| formula | system | functional | distance between the central Cr atom and a coordinating C atom [Å] | C-Cr-C bond angle (min.) [deg] | ∠(C–Cr–C)_max [deg] |
|---|---|---|---|---|---|
| gaseous Cr(CO)6⁺ | doublet, cation of: hexacarbonylchromium | ωB97X-D3(BJ) | 1.995 | 87 | 180 |